| crystal | symmetry | method | bulk modulus B [GPa] |
|---|---|---|---|
| orthorhombic BeHg$_3$SeTe$_3$ | Pmm2, #25 | PET-MAD-S 1.6+D3(BJ) (machine-learned potential) | 47 |
| orthorhombic Al$_4$NiCuIr$_2$ | C222, #21 | PET-OMat-S (machine-learned potential) | 178 |
| tetragonal Zn$_2$AuZr | P4/mmm, #123 | PBEsol | 123 |
| trigonal WNbSi$_2$C$_4$ | P3m1, #156 | PBEsol | 222 |
| tetragonal ordered Ga$_{0.5}$Al$_{0.5}$Sb | P$\bar{4}$m2, #115 | PBEsol | 53 |
| triclinic ordered ZnSnBiP$_{0.5}$As$_{0.5}$ | P1, #1 | PET-MAD-S 1.6 (machine-learned potential) | 48 |
| monoclinic ordered HfS$_{0.5}$Se$_{1.5}$ | C2/m, #12 | r²SCAN+D3(BJ) | 34 |
| orthorhombic Al$_3$Pd$_3$Ag | Imm2, #44 | PBEsol | 138 |